Computed values

* orthorhombic RhTe₂ (Pnnm, No. 58), (100) surface, 10.8 Å thick film: revPBE density of states within about 0.2 eV of the Fermi level 0.807 states/eV per atom
* rhombohedral Cu₃InO₂ (R-3m, No. 166): MACE-MPA-0 (machine-learned potential) (remark: doubtful: it relaxed to a cell whose proportions differ from the given one's by over 8%) volume 16.0 Å³ per atom